Calculations on a Ga atom (bonded to 4 O at 1.80 to 1.87 Å) in a-InGaZnO (In:Ga:Zn = 2:2:1) (defect-free, quenched sample 2) with HSE06 on r2SCAN geometries (remark: such values missed their lab check; a learned potential made the glass; the sign means little, as η is near 1) yield a NQCC C_Q for Ga-71 of 15.2 MHz.
Calculations on a Ga atom (bonded to 5 O; 2.50 Å from the defect) at interstitial H (charge -1; as a hydroxyl; nearest metals Ga at 2.5 Å, Ga at 2.5 Å, Ga at 2.5 Å, In at 2.5 Å and Ga at 3.1 Å) in amorphous In-Ga oxide (In:Ga = 1:1) with r²SCAN (remark: such values missed their lab check; a learned potential made the glass; metals trap two of the electrons, and in HSE06 such forms are almost never as stable as charge +1; includes a lasting rearrangement of the glass) yield a NQCC C_Q for Ga-71 of 13.5 MHz and a quadrupolar asymmetry parameter η_Q of 0.61.
Calculations on a Ga atom (bonded to 5 O; 2.55 Å from the defect) at interstitial H (charge +1; as a hydroxyl; nearest metals Ga at 2.3 Å, Ga at 2.6 Å, Ga at 2.6 Å, Ga at 2.7 Å and Ga at 2.9 Å) in amorphous In-Ga oxide (In:Ga = 1:5) with LAK on r2SCAN geometries (remark: such values missed their lab check; a learned potential made the glass; the sign means little, as η is near 1) yield a NQCC C_Q for Ga-71 of 11.4 MHz.
With LAK on r2SCAN geometries, we obtain for a Ga atom (bonded to 4 O; 3.82 Å from the defect) at an O vacancy (charge +2; the missing O was bonded to 2 In and 1 Ga; nearest metals In at 2.6 Å, In at 2.6 Å, Zn at 2.8 Å, In at 2.9 Å and Ga at 3.1 Å) in a-InGaZnO4 obtained at a quenching rate of 270 K ps⁻¹ (remark: such values missed their lab check; a learned potential made the glass) a NQCC C_Q for Ga-71 of 18.3 MHz.
With LAK on r2SCAN geometries, we obtain for a Ga atom (bonded to 5 O at 1.83 to 2.06 Å) in amorphous In-Ga-Zn oxide (In:Ga:Zn = 1:3:2) (defect-free, quenched sample 5) (remark: such values missed their lab check; a learned potential made the glass; the sign means little, as η is near 1) a NQCC C_Q for Ga-71 of 9.2 MHz.
Calculations on a Ga atom (with a share of the trapped electrons; neighbours O at 2.02, 2.06 and 2.12 Å; nearest metal Ga at 2.85 Å; 3.99 Å from the defect) at interstitial H (charge -1; as a hydroxyl; nearest metals Zn at 2.4 Å, Ga at 2.5 Å, Zn at 2.6 Å, Ga at 2.7 Å and Zn at 2.7 Å) in a-InGaZnO (In:Ga:Zn = 1:2:1) with LAK on r2SCAN geometries (remark: such values missed their lab check; a learned potential made the glass; it may ionize in a larger cell; metals trap two of the electrons, and in HSE06 such forms are almost never as stable as charge +1) yield a NQCC C_Q for Ga-71 of -22.2 MHz and a quadrupolar asymmetry parameter η_Q of 0.67.
Calculations on a Ga atom (with a share of the trapped electrons; neighbours O at 1.90 and 1.95 Å; H at 1.68 Å; nearest metal Ga at 2.47 Å; 1.2 Å from the defect) at an O vacancy holding one H (charge -1; as H on metal; the missing O was bonded to 4 Ga; nearest metals Ga at 1.2 Å, Ga at 1.5 Å, Ga at 3.2 Å, Ga at 3.4 Å and Ga at 3.4 Å) in Ga2O3 with an amorphous structure with r²SCAN (remark: such values missed their lab check; a learned potential made the glass; metals trap two of the electrons, and in HSE06 such forms are almost never as stable as charge +1) yield a NQCC C_Q for Ga-71 of -25.6 MHz and a quadrupolar asymmetry parameter η_Q of 0.81.
Calculations on a Ga atom (bonded to 4 O; 3.76 Å from the defect) at an O vacancy (charge +2; the missing O was bonded to 2 In and 2 Zn; nearest metals Zn at 2.2 Å, Zn at 2.7 Å, In at 2.9 Å, Ga at 3.1 Å and Ga at 3.1 Å) in a-InGaZnO (In:Ga:Zn = 3:1:1) with HSE06 on r2SCAN geometries (remark: such values missed their lab check; a learned potential made the glass) yield a NQCC C_Q for Ga-71 of 23.8 MHz.
With HSE06 on r2SCAN geometries, we obtain for a Ga atom (bonded to 5 O at 1.87 to 2.11 Å) in a-InGaZnO (In:Ga:Zn = 3:1:2) (defect-free, quenched sample 1) (remark: such values missed their lab check; a learned potential made the glass) a NQCC C_Q for Ga-71 of -15.3 MHz.
With LAK on r2SCAN geometries, we obtain for a Ga atom (bonded to 5 O; 3.44 Å from the defect) at an O vacancy (charge +2; the missing O was bonded to 3 In and 1 Zn; nearest metals Zn at 2.1 Å, In at 2.2 Å, In at 2.3 Å, In at 2.3 Å and Ga at 3.4 Å) in amorphous In-Ga-Zn oxide (In:Ga:Zn = 10:1:1) (remark: such values missed their lab check; a learned potential made the glass) a NQCC C_Q for Ga-71 of -5.9 MHz.
With r2SCAN with semicore states, we obtain for a Ga atom (bonded to 4 O at 1.78 to 1.92 Å) in a-InGaZnO (In:Ga:Zn = 2:3:1) (defect-free, quenched sample 1) (remark: such values missed their lab check; a learned potential made the glass) a NQCC C_Q for Ga-71 of 24.9 MHz.
Calculations on a Ga atom (bonded to 4 O; 3.05 Å from the defect) at an O vacancy (charge 0; the missing O was bonded to 2 In and 2 Zn; nearest metals Zn at 1.7 Å, In at 2.2 Å, In at 2.6 Å, Zn at 3.0 Å and Ga at 3.1 Å) in a-InGaZnO (In:Ga:Zn = 1:1:2) with LAK on r2SCAN geometries (remark: such values missed their lab check; a learned potential made the glass) yield a NQCC C_Q for Ga-71 of 11.9 MHz.
Calculations on a Ga atom (bonded to 4 O at 1.82 to 1.86 Å) in amorphous Ga-Zn oxide (Ga:Zn = 1:2) (defect-free, quenched sample 2) with r²SCAN (remark: such values missed their lab check; a learned potential made the glass) yield a NQCC C_Q for Ga-71 of 7.6 MHz and a quadrupolar asymmetry parameter η_Q of 0.40.
With r²SCAN, we obtain for a Ga atom (bonded to 4 O; to 5 O without the defect; 2.17 Å from the defect) at an O vacancy (charge 0; the missing O was bonded to 2 In and 2 Ga; nearest metals In at 1.9 Å, Ga at 2.2 Å, In at 2.3 Å, Ga at 2.4 Å and In at 2.9 Å) in a-InGaZnO (In:Ga:Zn = 3:2:1) (remark: such values missed their lab check; a learned potential made the glass) a NQCC C_Q for Ga-71 of -15.0 MHz and a quadrupolar asymmetry parameter η_Q of 0.25.
With HSE06 on r2SCAN geometries, we obtain for a Ga atom (bonded to 5 O; 2.75 Å from the defect) at an O vacancy (charge +2; the missing O was bonded to 1 In and 2 Ga; nearest metals Ga at 2.1 Å, In at 2.3 Å, Ga at 2.8 Å, In at 3.4 Å and Ga at 3.4 Å) in amorphous In-Ga oxide (In:Ga = 3:1) (remark: such values missed their lab check; a learned potential made the glass; includes a lasting rearrangement of the glass) a NQCC C_Q for Ga-71 of 32.3 MHz.
With LAK on r2SCAN geometries, we obtain for a Ga atom (bonded to 4 O; 2.35 Å from the defect) at interstitial H (charge -1; as a hydroxyl; nearest metals Ga at 2.3 Å, In at 2.4 Å, In at 2.6 Å, Zn at 2.7 Å and In at 2.7 Å) in a-InGaZnO (In:Ga:Zn = 4:1:1) (remark: such values missed their lab check; a learned potential made the glass; metals trap two of the electrons, and in HSE06 such forms are almost never as stable as charge +1) a NQCC C_Q for Ga-71 of -21.6 MHz.
Calculations on a Ga atom (bonded to 4 O at 1.82 to 1.88 Å) in amorphous Ga-Zn oxide (Ga:Zn = 1:1) (defect-free, quenched sample 2) with r²SCAN (remark: such values missed their lab check; a learned potential made the glass) yield a NQCC C_Q for Ga-71 of 14.1 MHz and a quadrupolar asymmetry parameter η_Q of 0.63.
Calculations on a Ga atom (bonded to 5 O; 3.32 Å from the defect) at an O vacancy (charge +2; the missing O was bonded to 3 In and 1 Ga; nearest metals Ga at 2.1 Å, In at 2.2 Å, In at 2.6 Å, In at 2.6 Å and Ga at 3.3 Å) in amorphous In-Ga-O with In:Ga = 2:1 with LAK on r2SCAN geometries (remark: such values missed their lab check; a learned potential made the glass) yield a NQCC C_Q for Ga-71 of -9.6 MHz.
With HSE06 on r2SCAN geometries, we obtain for a Ga atom (bonded to 4 O at 1.81 to 1.95 Å) in amorphous In-Ga-O with In:Ga = 1:2 (defect-free, quenched sample 2) (remark: such values missed their lab check; a learned potential made the glass) a NQCC C_Q for Ga-71 of 21.9 MHz.
With r²SCAN, we obtain for a Ga atom (bonded to 5 O; 3.34 Å from the defect) at an O vacancy holding one H (charge +1; as H on metal; the missing O was bonded to 1 In and 2 Ga; nearest metals Ga at 1.9 Å, In at 2.5 Å, Ga at 2.9 Å, Ga at 2.9 Å and Ga at 3.3 Å) in amorphous In-Ga-Zn oxide (In:Ga:Zn = 1:4:1) (remark: such values missed their lab check; a learned potential made the glass) a NQCC C_Q for Ga-71 of -22.9 MHz and a quadrupolar asymmetry parameter η_Q of 0.24.
With HSE06 on r2SCAN geometries, we obtain for a Ga atom (bonded to 4 O at 1.81 to 1.89 Å) in a-InGaZnO (In:Ga:Zn = 2:1:1) (defect-free, quenched sample 6) (remark: such values missed their lab check; a learned potential made the glass) a NQCC C_Q for Ga-71 of 21.4 MHz.
With LAK on r2SCAN geometries, we obtain for a Ga atom (bonded to 4 O; 3.13 Å from the defect) at an O vacancy (charge +2; the missing O was bonded to 2 In and 2 Zn; nearest metals Zn at 2.3 Å, In at 2.6 Å, Zn at 2.8 Å, In at 2.8 Å and Ga at 3.1 Å) in amorphous In-Ga-Zn oxide (In:Ga:Zn = 5:1:3) (remark: such values missed their lab check; a learned potential made the glass; includes a lasting rearrangement of the glass) a NQCC C_Q for Ga-71 of 10.3 MHz.
With r²SCAN, we obtain for a Ga atom (bonded to 4 O; 3.34 Å from the defect) at an O vacancy (charge +2; the missing O was bonded to 3 Ga; nearest metals Ga at 2.4 Å, Ga at 2.5 Å, Ga at 2.6 Å, Ga at 2.8 Å and Zn at 3.0 Å) in amorphous Ga-Zn-O with Ga:Zn = 2:1 (remark: such values missed their lab check; a learned potential made the glass; includes a lasting rearrangement of the glass) a NQCC C_Q for Ga-71 of 17.8 MHz and a quadrupolar asymmetry parameter η_Q of 0.70.